Formula, Symmetry, System, Functional, Remark, Calculated direct band gap [eV]
rhombohedral CsKH6SnO6, "R3, no. 146", "biaxial ε_∥ = +1%, (0001) plane", HSE06@PBE, -, 5.504
Zn6GaAl3O12, Cm, "+2% biaxial strain in the (001) plane, other dimensions held", mBJ, -, 3.013
PtTe2, -, 2D sheet, PBE, -, 1.024
Al2SeS, Pmn21, -, LDA, doubtful: it relaxed to a cell whose proportions differ from the given one's by over 8%, 1.920